Formula, Space group, Case, Method, Result
Ba2PbO4 (barium lead oxide), "I4/mmm, no. 139", in the Ba2SnO4 lattice, DFT-PBE, mean distance to the nearest neighbour 2.263 Å; mean distance from the Pb site to its 6 nearest neighbours 2.140 Å
GeSnC2, "R3m, no. 160", "under uniaxial strain of +2.4% in the [0001] direction, other dimensions fixed", DFT-PBE, mean distance to the nearest neighbour 1.849 Å; shortest distance from Ge to its first shell of neighbours 2.108 Å; longest distance from Ge to its first shell of neighbours 2.108 Å
layered perovskite TiSr2O4, -, "under uniaxial strain of +2% in the [100] direction, other dimensions fixed", DFT (r2SCAN), mean distance to the nearest neighbour 2.120 Å; shortest distance from O to its first shell of neighbours 1.947 Å; longest distance from O to its first shell of neighbours 1.986 Å
Cu2GaScO4 (copper gallium scandium oxide), "P-3m1, no. 164", in the Cu2GaAlO4 lattice, DFT-PBEsol, mean distance to the nearest neighbour 1.836 Å; mean distance from the Sc site to its 6 nearest neighbours 2.013 Å
alpha-quartz SiO2, -, "under uniaxial strain of +2% in the [0001] direction, other dimensions fixed", DFT-PBEsol, mean distance to the nearest neighbour 1.622 Å; shortest distance from Si to its first shell of neighbours 1.622 Å; longest distance from Si to its first shell of neighbours 1.625 Å
Mg3ZnTe4 (magnesium zinc telluride), "Cmmm, no. 65", "under uniaxial strain of +3% in the [001] direction, other dimensions fixed", DFT (r2SCAN), mean distance to the nearest neighbour 2.826 Å; shortest distance from Te to its first shell of neighbours 2.662 Å; longest distance from Te to its first shell of neighbours 3.172 Å
ZrTiO4 (zirconium titanium oxide), "Cmmm, no. 65", "(001) biaxial strain, ε∥ = +1%, ε⊥ = 0", DFT-PBEsol, mean distance to the nearest neighbour 2.000 Å; shortest distance from Ti to its first shell of neighbours 1.976 Å; longest distance from Ti to its first shell of neighbours 1.999 Å
Cu4O2SeS, P2, "-2.25% biaxial strain in the (001) plane, other dimensions held", DFT-PBEsol, mean distance to the nearest neighbour 2.013 Å; shortest distance from S to its first shell of neighbours 2.246 Å; longest distance from S to its first shell of neighbours 2.250 Å
rhombohedral GeTe, -, "under uniaxial strain of +2.4% in the [0001] direction, other dimensions fixed", DFT-PBEsol, mean distance to the nearest neighbour 2.827 Å; shortest distance from Ge to its first shell of neighbours 2.827 Å; longest distance from Ge to its first shell of neighbours 3.185 Å
Mo4S6TeSe, -, "2D sheet, +3% equibiaxial in-plane strain", DFT-PBEsol, mean distance to the nearest neighbour 2.444 Å; height between the outermost atoms 3.419 Å; shortest distance from S to its first shell of neighbours 2.402 Å; longest distance from S to its first shell of neighbours 2.426 Å
intermetallic YFe3, "R-3m, no. 166", "(0001) biaxial strain, ε∥ = -2.4%, ε⊥ = 0", DFT-PBE, mean distance to the nearest neighbour 2.545 Å; shortest distance from Fe to its first shell of neighbours 2.424 Å; longest distance from Fe to its first shell of neighbours 2.519 Å
WMoIr2Co4, Amm2, +3.6% shear strain between [001] and [100], DFT-PBEsol, mean distance to the nearest neighbour 2.511 Å; shortest distance from Ir to its first shell of neighbours 2.529 Å; longest distance from Ir to its first shell of neighbours 2.712 Å
W3MoSe8 (tungsten molybdenum selenide), "Imm2, no. 44", "(010) biaxial strain, ε∥ = -2.25%, ε⊥ = 0", PBE+D3(BJ), mean distance to the nearest neighbour 2.519 Å; shortest distance from Se to its first shell of neighbours 2.515 Å; longest distance from Se to its first shell of neighbours 2.523 Å
intermetallic RuAl2, "I4/mmm, no. 139", "under uniaxial strain of +2% in the [100] direction, other dimensions fixed", DFT-PBE, mean distance to the nearest neighbour 2.625 Å; shortest distance from Ru to its first shell of neighbours 2.625 Å; longest distance from Ru to its first shell of neighbours 3.213 Å
Al2NP, R3m, +2.25% shear strain between [0001] and [1-100], PBE+D3(BJ), mean distance to the nearest neighbour 2.022 Å; shortest distance from N to its first shell of neighbours 1.899 Å; longest distance from N to its first shell of neighbours 2.059 Å
ZnHgSSe, "P3m1, no. 156", "(10-10) biaxial strain, ε∥ = -3.6%, ε⊥ = 0", DFT-PBEsol, mean distance to the nearest neighbour 2.402 Å; shortest distance from Se to its first shell of neighbours 2.384 Å; longest distance from Se to its first shell of neighbours 2.714 Å
ZrTaN2 (zirconium tantalum nitride), "P-6m2, no. 187", "under uniaxial strain of -2.25% in the [11-20] direction, other dimensions fixed", DFT-PBE, mean distance to the nearest neighbour 2.211 Å; shortest distance from Zr to its first shell of neighbours 2.277 Å; longest distance from Zr to its first shell of neighbours 2.289 Å
intermetallic TaNbCo4, "P-6m2, no. 187", "(0001) biaxial strain, ε∥ = +1.6%, ε⊥ = 0", DFT-PBE, mean distance to the nearest neighbour 2.519 Å; shortest distance from Ta to its first shell of neighbours 2.778 Å; longest distance from Ta to its first shell of neighbours 2.960 Å
Ge2PdNiSi4, "Pm, no. 6", in the Pt2PdNiSi4 lattice, DFT-PBE, mean distance to the nearest neighbour 2.344 Å; mean distance from the Ge site to its 10 nearest neighbours 2.767 Å
TaSnS3Se, -, "sheet, +4% biaxial strain in its plane", DFT-PBEsol, mean distance to the nearest neighbour 2.493 Å; height between the outermost atoms 2.878 Å; shortest distance from Ta to its first shell of neighbours 2.347 Å; longest distance from Ta to its first shell of neighbours 2.686 Å
WMoO6, Pmm2, +2.25% shear strain between [010] and [100], DFT-PBEsol, mean distance to the nearest neighbour 1.820 Å; shortest distance from O to its first shell of neighbours 1.721 Å; longest distance from O to its first shell of neighbours 1.900 Å
FeB-type TiSi, "Pnma, no. 62", +2.4% [100]/[010] shear strain, DFT-PBE, mean distance to the nearest neighbour 2.475 Å; shortest distance from Si to its first shell of neighbours 2.398 Å; longest distance from Si to its first shell of neighbours 2.768 Å
Sr2CuO3 (strontium copper oxide), "Immm, no. 71", "under uniaxial strain of +1.5% in the [010] direction, other dimensions fixed", DFT (r2SCAN), mean distance to the nearest neighbour 2.144 Å; shortest distance from Cu to its first shell of neighbours 1.942 Å; longest distance from Cu to its first shell of neighbours 1.996 Å
RuCoNiSi6, Imm2, +3% shear strain between [100] and [001], DFT (LDA), mean distance to the nearest neighbour 2.307 Å; shortest distance from Ni to its first shell of neighbours 2.314 Å; longest distance from Ni to its first shell of neighbours 2.336 Å